TaTiHf$_{2}$Nb$_{2}$Si$_{4}$ (P2/m); DFT (r2SCAN); average volume per atom: 16 Å3/atom